- BaGeMoO6 [P312]: r²SCAN with spin–orbit coupling valence-band spin-splitting energy 34 meV, valence-band spin-splitting coefficient α 0.17 eV Å, conduction-band spin splitting 0.00 meV
- Sr₂CoTiO₆ [Fm3̄m]: r²SCAN+U shifted to the HSE06 gap long-wavelength refractive index 2.59, clamped-ion dielectric permittivity ε(∞) 6.73, refractive index at 589 nm 3.02, photon energy hν at the 1 per micron onset of direct absorption 2.38 eV, calculated excess of the optical onset over the energy gap 0.46 eV, photon energy hν at the 10 per micron onset of direct absorption 2.56 eV